Within DFT-r2SCAN, Ag7Zn4Al (C2/m) is found to have a ΔH_f of -0.03 eV per atom.

Tl3AcU2Te6 (C2/m) was studied in r2SCAN+rVV10, where its ΔH_f equals -0.99 eV per atom.

CsRb3Cu2P2 (Pm) was studied in r2SCAN+rVV10, where its ΔH_f equals -0.40 eV per atom.

Within DFT-r2SCAN, TiTa2V2B6 (Cmmm) is found to have a ΔH_f of -0.93 eV per atom.

CaSiN2 (Pna21) was studied in DFT-r2SCAN, where its ΔH_f equals -1.43 eV per atom.

Within DFT-r2SCAN, Mn2NiRhN (P4/mmm) is found to have a ΔH_f of -0.38 eV per atom.

Within DFT-r2SCAN, PdCu2Ag (P4/mmm) is found to have a ΔH_f of -0.03 eV per atom.

TiV(PO4)2 (P1) was studied in r2SCAN+U, where its ΔH_f equals -2.72 eV per atom.

Within DFT-r2SCAN, Fr3Be2F8 (R-3m) is found to have a ΔH_f of -3.00 eV per atom.

Within DFT-r2SCAN, BaSn4 (Cmcm) is found to have a ΔH_f of -0.32 eV per atom.

BaAu11In (C2/m) was studied in DFT-r2SCAN, where its ΔH_f equals -0.25 eV per atom.

Na2TlReCl8 (P2/m) was studied in r2SCAN+rVV10, where its ΔH_f equals -1.32 eV per atom.

Within DFT-r2SCAN, Ba4PuRu3O12 (R-3m) is found to have a ΔH_f of -2.38 eV per atom.

YTiIr2 (Fm-3m) was studied in DFT-r2SCAN, where its ΔH_f equals -0.68 eV per atom.

Within r2SCAN+rVV10, C7H14N4O5S (P1) is found to have a ΔH_f of -0.38 eV per atom.

Within r2SCAN+rVV10, Ba3CeSe7 (Imm2) is found to have a ΔH_f of -1.86 eV per atom.